Formula; Symmetry; Method; Direct absorption onset at α = 10 μm⁻¹ [eV]; Optical absorption coefficient for vertical transitions at a wavelength of 589 nm [per μm]; Photovoltaic efficiency limit of a 0.5 μm film from direct optical transitions [%]
F6GaIn2Li; Fm-3m, no. 225; r2SCAN shifted to the HSE06 gap; 4.13; 0.00; 0.0